Computed values

DD-PBE0 on HSE06 geometries gives a vacancy on the In sublattice adjacent to P-site Se in indium phosphide (charge -1, spin 1/2, about Cs symmetry, nucleus: Se with 3 In at 2.64 to 2.66 Å, part of the defect, 4.17 Å from the atom with the most spin) (remark: the isotropic part lacks core polarization) an isotropic ⁷⁷Se hyperfine coupling constant of -1.02 MHz and a ⁷⁷Se dipolar hyperfine constant T (A∥ = A_iso + 2T) of 1.65 MHz.

r2SCAN on HSE06 geometries predicts that substitutional Se adjacent to substitutional Se in silicon (charge +1, spin 1/2, about D3d symmetry, nucleus: Se with 3 Si at 2.40 Å, part of the defect, 2.4 Å from the atom with the most spin, mean of 2 alike) (remark: probably depends on the cell's size; sensitive to the k-mesh; the isotropic part lacks core polarization; in a test radical the isotropic part was over 25% off the all-electron value) has an isotropic ⁷⁷Se hyperfine coupling constant of 579 MHz and a ⁷⁷Se dipolar hyperfine constant T (A∥ = A_iso + 2T) of 6.12 MHz.

hybrid DFT (HSE06) gives O-site Se in monoclinic hafnium oxide (space group P2₁/c) (charge +1, spin 1/2, on the O site with 3 Hf at a mean 2.08 Å, about C1 symmetry, nucleus: Se with 2 O at 2.44 to 2.55 Å and 4 Hf at 2.49 to 2.91 Å, part of the defect and with the most spin) (remark: this charge is never the stable one; the isotropic part lacks core polarization; in a test radical the isotropic part was over 25% off the all-electron value) an isotropic ⁷⁷Se hyperfine coupling constant of 12.9 MHz and a ⁷⁷Se dipolar hyperfine constant T (A∥ = A_iso + 2T) of 324 MHz.